Calculated properties

formula  case  functional  remark  result
Si(SiH3)3–Br + HF reaction in water (Si–Br cleavage, cluster model of Si following a halogen etch)  extra explicit waters: 3, etchant: 1 M, mechanism: associative  PBE0-D3(BJ)/SMD//B3LYP-D4  this method missed its lab check; no saddle was found, so a constrained structure stands in for it  Gibbs energy at 25 °C of the second transition state, where the silicon–bromine bond breaks, referenced to infinitely separated reactants 48.0 kJ/mol
hydrolytic Si–O bond scission in water for the SiH(OSiH3)2–OSiH3 cluster model of hydrogen silsesquioxane (HSQ)  associative pathway in pure water, 3 extra explicit H2O  PBE0-D3(BJ)/SMD//B3LYP-D4  this method missed its lab check; in ωB97M-V/SMD it lies below a neighboring minimum, so is no barrier from that side  relative Gibbs energy of TS2 (hydrogen transfer, 25 °C, separated reactants as zero) 74.1 kJ/mol; ΔG(TS3, Si–O cleavage + H transfer) vs. separated reactants at 25 °C 75.4 kJ/mol
HF-induced splitting of Si(NH2)3-NHBH2 (SiBN model cluster) at its Si–N bond with H3O⁺ as co-reactant under aqueous conditions  extra explicit H2O: 3, etchant: 1 mol/L, preassociated, mechanism: associative  ωB97M-V/SMD//B3LYP-D4  this method missed its lab check; in ωB97M-V/SMD it lies below a neighboring minimum, so is no barrier from that side  relative Gibbs energy of TS2 (hydrogen transfer, 25 °C, separated reactants as zero) -46.8 kJ/mol
OH⁻-induced splitting of SiH(GeH3)2-GeH3 (SiGe model cluster) at its Si–Ge bond under aqueous conditions  extra explicit waters: 3, etchant: 1 M, mechanism: associative  ωB97M-V/C-PCM//B3LYP-D4  this method missed its lab check; no saddle was found, so a constrained structure stands in for it  Gibbs energy at 25 °C of the second transition state, where the silicon–germanium bond breaks, referenced to infinitely separated reactants 33.8 kJ/mol
breaking of the Si–N bond by aqueous HF plus H3O⁺ in a Si(OSiH3)(NH2)2-NHSiH3 cluster representing silicon oxynitride  extra explicit H2O: 3, etchant: 1 mol/L, preassociated, mechanism: associative  ωB97M-V/C-PCM//B3LYP-D4  this method missed its lab check; in ωB97M-V/SMD it lies below a neighboring minimum, so is no barrier from that side  ΔG‡ of TS2 (2 H transfers) measured from the separated reactants at 25 °C -52.1 kJ/mol; fourth transition-state free energy with respect to infinitely separated reactants (hydrogen transfer, 25 °C) -83.8 kJ/mol
water-induced Si–O bond scission in aqueous Si(OSiH3)F2-OSiH3 (a molecular model of SiO2)  associative pathway in pure water, 3 extra explicit H2O  ωB97M-V/SMD//B3LYP-D4  this method missed its lab check; in ωB97M-V/SMD it lies below a neighboring minimum, so is no barrier from that side  relative Gibbs energy of TS2 (hydrogen transfer, 25 °C, separated reactants as zero) 28.7 kJ/mol
Ge-Si oxidation reaction of Ge(SiH3)F2-SiH3 (a molecular model of SiGe) with aqueous peroxyacetic acid  reactants plus 3 explicit H2O, etchant conc. 1 M, multistep oxidative route  LC-ωPBE-D3(BJ)/SMD//B3LYP-D4  this method missed its lab check; no saddle was found, so a constrained structure stands in for it  Gibbs energy at 25 °C of the second transition state, where the germanium–silicon bond breaks, referenced to infinitely separated reactants 79.2 kJ/mol
the aqueous cleavage of the B-O bond of B(OH)2-OSi(OH)3 (a cluster model of borosilicate glass) by acid hydrolysis with H3O⁺  3 further explicit waters, etchant at 1 mol/L, associative path  LC-ωPBE-D3(BJ)/SMD//B3LYP-D4  this method missed its lab check; in ωB97M-V/SMD it lies below a neighboring minimum, so is no barrier from that side; probably too high, as the hydronium must stay beside the bond  relative Gibbs energy of TS2 (hydrogen transfer, 25 °C, separated reactants as zero) 60.5 kJ/mol
aqueous cleavage of the Si-O bond of Si(OH)-O at a bridgehead of the cage Si(OSiH2O)3SiH (a cluster model of SiO2) by HF  extra explicit waters: 3, etchant: 1 M, mechanism: associative  ωB97M-V/SMD//B3LYP-D4  this method missed its lab check; in ωB97M-V/SMD it lies below a neighboring minimum, so is no barrier from that side  ΔG‡ of the second TS (Si–O scission with H transfer, 25 °C) measured from the separated reactants 45.2 kJ/mol
aqueous cleavage of the B-O bond of B(OH)2-OPO(OH)2 (a cluster model of borophosphosilicate glass) by acid hydrolysis with H3O⁺  extra explicit waters: 3, etchant: 1 M, mechanism: associative  ωB97M-V/SMD//B3LYP-D4  this method missed its lab check; in ωB97M-V/SMD it lies below a neighboring minimum, so is no barrier from that side; probably too high, as the hydronium must stay beside the bond  relative Gibbs energy of TS2 (hydrogen transfer, 25 °C, separated reactants as zero) 34.9 kJ/mol
Si–H bond-breaking reaction of Si(OSiH3)3–H, a cluster model for native SiO_x on Si, with HF2⁻(aq)  extra explicit waters: 3, etchant: 1 M, mechanism: associative  ωB97M-V/C-PCM//B3LYP-D4  this method missed its lab check; in ωB97M-V/SMD it lies below a neighboring minimum, so is no barrier from that side  Gibbs energy at 25 °C of the second transition state, where the silicon–oxygen bond breaks, referenced to infinitely separated reactants 64.7 kJ/mol
the aqueous cleavage of the Si-Si bond of Si(SiH3)2(OH)-SiH3 (a cluster model of silicon) by water (helped by NH3)  3 further explicit waters, etchant at 1 mol/L, associative path  LC-ωPBE-D3(BJ)/SMD//B3LYP-D4  this method missed its lab check; no saddle was found, so a constrained structure stands in for it  Gibbs free energy of TS2 (Si–Si bond cleavage) relative to the separated reactants at 25 °C 93.0 kJ/mol
the aqueous oxidation of the Ge-Si bond of Ge(GeH3)(SiH3)(OH)-SiH3 (a cluster model of SiGe) by peracetic acid  3 further explicit waters, etchant at 1 mol/L, multistep oxidation  PBE0-D3(BJ)/SMD//B3LYP-D4  this method missed its lab check; in ωB97M-V/SMD it lies below a neighboring minimum, so is no barrier from that side  relative Gibbs energy of TS2 (hydrogen transfer, 25 °C, separated reactants as zero) 61.0 kJ/mol
Si–Si scission by F⁻(aq) at SiH(OH)-Si in a Si(100) cluster model (edge site, H-terminated Si10 cage)  extra explicit waters: 3, etchant: 1 M, mechanism: associative  ωB97M-V/C-PCM//B3LYP-D4  this method missed its lab check; no saddle was found, so a constrained structure stands in for it  Gibbs free energy of TS2 (Si–Si bond cleavage) relative to the separated reactants at 25 °C 25.1 kJ/mol
wet-etch step in which aqueous H3PO4 breaks the Si-O bond of SiH(OSiH3)2-OSiH3 (a cluster representing HSQ)  extra explicit waters: 3, etchant: 1 M, mechanism: associative  LC-ωPBE-D3(BJ)/SMD//B3LYP-D4  this method missed its lab check; in ωB97M-V/SMD it lies below a neighboring minimum, so is no barrier from that side  ΔG‡ of the second TS (Si–O scission with H transfer, 25 °C) measured from the separated reactants 62.2 kJ/mol
aqueous hydrolysis of the silicon model compound Si(SiH3)3-SiH3 at the Si-Si bond  direct mechanism in pure water, no adduct, 3 extra explicit H2O  ωB97M-V/SMD//B3LYP-D4  this method missed its lab check; in ωB97M-V/SMD it lies below a neighboring minimum, so is no barrier from that side  ΔG‡ of TS2 (2 H transfers) measured from the separated reactants at 25 °C 138.6 kJ/mol